Computed values

When free-standing puckered GeSe ML with F at one Se site is calculated with dielectric-dependent range-separated hybrid r2SCAN (remark: the same atoms are lower as another defect; such values missed their lab check), the transition level ε(-1/0) measured from the VBM is 1.25 eV, the transition level ε(-1/0) measured down from the CBM is 1.41 eV and the position of the 0/-1 defect transition level relative to E$_{vac}$ is -4.27 eV.
We ran HSE06 on WSe$_{2}$ (2H, freestanding monolayer, 4% biaxial tension) with Ta in place of one W atom (remark: such values missed their lab check) and found that its transition level ε(0/+1) measured from the VBM is -0.22 eV, its transition level ε(0/+1) measured down from the CBM is 1.71 eV, its position of the +1/0 defect transition level relative to E$_{vac}$ is -5.81 eV, its transition level ε(-1/0) measured from the VBM is 0.55 eV, its transition level ε(-1/0) measured down from the CBM is 0.93 eV and its position of the 0/-1 defect transition level relative to E$_{vac}$ is -5.04 eV.
When In on Si's site next to interstitial Cr in diamond cubic Si (space group Fd-3m) (in its lowest form at each charge) is calculated with r2SCAN, the transition level ε(0/+1) measured from the VBM is 0.19 eV, the rate of change with pressure of E$_{T}$ − E$_{V}$ for the (+1/0) level is 2 meV/GPa and the ∂(E$_{CBM}$ − ε(+1/0))/∂P is -19 meV/GPa.
When the C–vacancy complex (C$_{\mathrm{O}}$–V$_{\mathrm{O}}$) in monoclinic hafnium oxide (on the O site with 4 Hf neighbours at a mean 2.20 Å and the O site with 3 Hf neighbours at a mean 2.08 Å, net spin 1 μB at charge +3 and 0 μB at charge +2, in a metastable form at charge +3) is calculated with r2SCAN (remark: it has rearranged away from the named sites; one charge is never the lowest (negative U); this method missed its lab check), the transition level ε(+2/+3) measured from the VBM is 1.25 eV and the transition level ε(+2/+3) measured down from the CBM is 3.33 eV.
When P replacing O in zinc oxide (net spin 1 μB at charge +6 and 0 μB at charge +5) is calculated with r2SCAN (remark: it has rearranged away from the named sites; the same atoms are lower as another defect; an unsure charge correction; one charge would lose its carrier to a band; this method missed its lab check), the transition level ε(+5/+6) measured from the VBM is -0.88 eV and the transition level ε(+5/+6) measured down from the CBM is 2.14 eV.
We ran r2SCAN on Re replacing Si in 4H-silicon carbide (in its lowest form at each charge) (remark: its two charges lie on unlike sites or axes; not checked against measurements) and found that its transition level ε(0/+1) measured from the VBM is 1.61 eV, its rate of change with pressure of E$_{T}$ − E$_{V}$ for the (+1/0) level is 3 meV/GPa and its ∂(E$_{CBM}$ − ε(+1/0))/∂P is -1 meV/GPa.
We ran G₀W₀@r2SCAN + r2SCAN relaxation energies on an interstitial Ni atom in silicon carbodiimide nitride (space group Aea2) (remark: a lower state may be missing; less sure for a partly filled d or f shell; a charge may not be stable; the host's gap may be too narrow; not converged with the cell's size; not checked against measurements) and found that its transition level ε(-1/0) measured from the VBM is 4.60 eV and its transition level ε(-2/-1) measured from the VBM is 4.75 eV.
We ran r2SCAN on nitrogen substituting for oxygen in amorphous indium gallium zinc oxide (In:Ga:Zn = 2:3:1) (at an O site originally bonded to Ga at 1.98 Å, In at 2.14 Å, In at 2.20 Å, In at 2.28 Å) (remark: a learned potential made the glass; not checked against measurements, and a related check on crystals missed; one site in one model) and found that its transition level ε(-1/+1) measured from the VBM is 0.95 eV.
We ran HSE06 on Bi replacing Al in Ga$_{3}$AlP$_{4}$ (space group P$\bar{4}$3m) (an ordered alloy) (remark: spin-orbit coupling matters here, and is left out) and found that its transition level ε(+1/+2) measured from the VBM is 0.67 eV, its transition level ε(+1/+2) measured down from the CBM is 1.62 eV, its transition level ε(0/+1) measured from the VBM is 1.23 eV and its transition level ε(0/+1) measured down from the CBM is 1.06 eV.
We ran r2SCAN with HSE06 band edges on Fe replacing Ti in rhombohedral barium titanate (remark: less sure for a partly filled d or f shell; the host's gap is unsure; this method missed its lab check) and found that its transition level ε(-1/+1) measured from the VBM is 1.37 eV, its transition level ε(-1/+1) measured down from the CBM is 2.59 eV, its transition level ε(-2/-1) measured from the VBM is 2.90 eV and its transition level ε(-2/-1) measured down from the CBM is 1.06 eV.
When C on Al's site in wurtzite AlN (space group P63mc) (net spin 1 μB at charge +2 and 0 μB at charge +1) is calculated with DD-r2SCAN, the transition level ε(+1/+2) measured from the VBM is 1.03 eV and the transition level ε(+1/+2) measured down from the CBM is 5.62 eV.
We ran HISS on Mo replacing Ge in rutile germanium dioxide (net spin 2 μB at charge 0 and 3 μB at charge -1) (remark: this method missed its lab check) and found that its transition level ε(-1/0) measured from the VBM is 4.13 eV and its transition level ε(-1/0) measured down from the CBM is 0.90 eV.
We ran DD-r2SCAN on the Zn–vacancy complex (Zn$_{\mathrm{Ga}}$–V$_{\mathrm{N}}$) in gallium nitride (in its lowest form at each charge) (remark: its two charges lie on unlike sites or axes; not checked against measurements) and found that its transition level ε(0/+2) measured from the VBM is 1.07 eV, its rate of change with pressure of E$_{T}$ − E$_{V}$ for the (+2/0) level is -37 meV/GPa and its ∂(E$_{CBM}$ − ε(+2/0))/∂P is 74 meV/GPa.
We ran HSE06 on r2SCAN geometries on an extra Ni atom in amorphous AlN (mean over cells' lowest sites) (remark: not checked against measurements; a learned potential made the glass) and found that its transition level ε(+1/+2) measured from the VBM is 0.82 eV and its transition level ε(0/+1) measured from the VBM is 2.00 eV.
When an interstitial Ti atom in zircon-type ZrSiO$_{4}$ is calculated with HSE06 (remark: a lower state may be missing; less sure for a partly filled d or f shell; a charge may not be stable; the carriers may be the host's own; the host's gap may be too narrow; this method missed its lab check), the transition level ε(-2/-1) measured from the VBM is 6.32 eV and the transition level ε(-2/-1) measured down from the CBM is 0.14 eV.
We ran r2SCAN+rVV10 with HSE06 band edges on an interstitial Mo atom in MgZnSe$_{2}$ (space group P$\bar{4}$m2) (an ordered alloy) (remark: a lower state may be missing; less sure for a partly filled d or f shell; an unsure finite-size correction; the host's gap may be too narrow) and found that its transition level ε(+2/+3) measured from the VBM is 0.84 eV and its transition level ε(+2/+3) measured down from the CBM is 2.11 eV.
We ran dielectric-dependent range-separated hybrid r2SCAN on Si on Sn's site in free-standing monolayer SnO (remark: an unsure charge correction; such values missed their lab check) and found that its transition level ε(+1/+2) measured from the VBM is 2.45 eV, its transition level ε(+1/+2) measured down from the CBM is 3.17 eV and its position of the +2/+1 defect transition level relative to E$_{vac}$ is -4.61 eV.
We ran r2SCAN on the vacancy–H complex (V$_{\mathrm{O}}$–H$_{\mathrm{i}}$) in HZO (space group Pc) (on the O site with 2 Hf + 2 Zr neighbours at a mean 2.19 Å, net spin 1 μB at charge 0 and 0 μB at charge -1, in a metastable form at charge 0) (remark: one charge is never the lowest (negative U); this method missed its lab check) and found that its transition level ε(-1/0) measured from the VBM is 3.99 eV and its transition level ε(-1/0) measured down from the CBM is 0.48 eV.
We ran HSE06 on the intralayer interstitial Co_i in unsupported monolayer InSe (remark: such values missed their lab check) and found that its transition level ε(0/+1) measured from the VBM is 1.61 eV, its transition level ε(0/+1) measured down from the CBM is 0.66 eV, its position of the +1/0 defect transition level relative to E$_{vac}$ is -4.82 eV, its transition level ε(-1/0) measured from the VBM is 2.63 eV, its transition level ε(-1/0) measured down from the CBM is -0.36 eV and its position of the 0/-1 defect transition level relative to E$_{vac}$ is -3.81 eV.
We ran HISS on P on Ge's site next to a vacancy of Si in zinc-blende SiGe (space group F-43m) (an ordered alloy, net spin 1 μB at charge 0 and 2 μB at charge -1) (remark: the spin is unsure; this method missed its lab check) and found that its transition level ε(-1/0) measured from the VBM is 0.63 eV and its transition level ε(-1/0) measured down from the CBM is 0.72 eV.
We ran HSE06 on the Hf–vacancy complex (Hf$_{\mathrm{Si}}$–V$_{\mathrm{N}}$) in β-silicon nitride (space group P6$_{3}$/m) (in its lowest form at each charge) (remark: not checked against measurements) and found that its transition level ε(-1/0) measured from the VBM is 2.94 eV, its rate of change with pressure of E$_{T}$ − E$_{V}$ for the (0/-1) level is 13 meV/GPa and its ∂(E$_{CBM}$ − ε(0/-1))/∂P is 1 meV/GPa.
When Zr replacing Mg in Mg$_{3}$CdTe$_{4}$ (space group P$\bar{4}$3m) (an ordered alloy) is calculated with DD-RSH-CAM (remark: spin-orbit coupling matters here, and is left out; less sure for a partly filled d or f shell), the transition level ε(+1/+2) measured from the VBM is 1.27 eV, the transition level ε(+1/+2) measured down from the CBM is 2.09 eV, the transition level ε(0/+1) measured from the VBM is 2.19 eV and the transition level ε(0/+1) measured down from the CBM is 1.17 eV.
When an O self-interstitial in m-zirconia (net spin 1 μB at charge -1 and 0 μB at charge -2) is calculated with r2SCAN (remark: one charge is never the lowest (negative U); this method missed its lab check), the transition level ε(-2/-1) measured from the VBM is 1.33 eV and the transition level ε(-2/-1) measured down from the CBM is 2.82 eV.
When a Si-on-Hf antisite defect in zircon-type hafnium silicate (net spin 2 μB at charge +2 and 1 μB at charge +1) is calculated with HSE06 (remark: the same atoms are lower as another defect), the transition level ε(+1/+2) measured from the VBM is 0.39 eV and the transition level ε(+1/+2) measured down from the CBM is 6.85 eV.
When N on O's site in cubic Sc2O3 (space group Ia-3) (net spin 1 μB at charge 0 and 0 μB at charge -1) is calculated with HSE06, the transition level ε(-1/0) measured from the VBM is 2.19 eV and the transition level ε(-1/0) measured down from the CBM is 3.51 eV.
We ran HSE06 on r2SCAN geometries on Ir_i in amorphous LaAlO$_{3}$ (mean over cells' lowest sites) (remark: not checked against measurements; a learned potential made the glass) and found that its transition level ε(+2/+3) measured from the VBM is 1.89 eV, its transition level ε(+1/+2) measured from the VBM is 2.42 eV and its transition level ε(-1/+1) measured from the VBM is 3.25 eV.
We ran DD-RSH-CAM on Nb replacing Be in wurtzite beryllium oxide (space group P6$_{3}$mc) (remark: less sure for a partly filled d or f shell; a charge may not be stable; the host's gap may be too wide) and found that its transition level ε(-2/-1) measured from the VBM is 9.81 eV, its transition level ε(-2/-1) measured down from the CBM is 1.86 eV, its transition level ε(-3/-2) measured from the VBM is 9.97 eV and its transition level ε(-3/-2) measured down from the CBM is 1.70 eV.
When P on O's site in beta-Ga2O3 (space group C2/m) (on the O site with 3 Ga neighbours at a mean 1.91 Å, net spin 0 μB at charge +1 and 1 μB at charge 0, in a metastable form at charge +1) is calculated with DD-r2SCAN (remark: one charge is never the lowest (negative U)), the transition level ε(0/+1) measured from the VBM is 3.69 eV and the transition level ε(0/+1) measured down from the CBM is 1.85 eV.
We ran dielectric-dependent range-separated hybrid r2SCAN on a complex of two neighboring C_S defects, one in each S plane, in free-standing single-layer 2H-WS$_{2}$ (remark: such values missed their lab check) and found that its transition level ε(-2/-1) measured from the VBM is 2.48 eV, its transition level ε(-2/-1) measured down from the CBM is 0.44 eV and its position of the -1/-2 defect transition level relative to E$_{vac}$ is -3.95 eV.
When an interstitial Pd atom in hawleyite (cadmium sulfide) is calculated with HSE06 (remark: a lower state may be missing; less sure for a partly filled d or f shell; a charge may not be stable; this method missed its lab check), the transition level ε(+1/+2) measured from the VBM is 0.03 eV and the transition level ε(+1/+2) measured down from the CBM is 2.07 eV.
We ran HISS on As on Ge's site next to C on Ge's site in diamond-cubic Ge (space group Fd-3m) (net spin 0 μB at charge +1 and 1 μB at charge 0) (remark: the pair isn't bound at some charges; this method missed its lab check) and found that its transition level ε(0/+1) measured from the VBM is 0.42 eV and its transition level ε(0/+1) measured down from the CBM is 0.64 eV.
When Re replacing Ti in rutile (titanium dioxide) (net spin 0 μB at charge +3 and 1 μB at charge +2) is calculated with DD-r2SCAN (remark: depends on the cell's size), the transition level ε(+2/+3) measured from the VBM is 1.89 eV and the transition level ε(+2/+3) measured down from the CBM is 1.58 eV.